Computed values

With PBEsol, of the electrons alone, at long wavelengths, we obtain for double perovskite barium indium niobate an index of refraction (n) of 2.228 and a Δn of 0.000.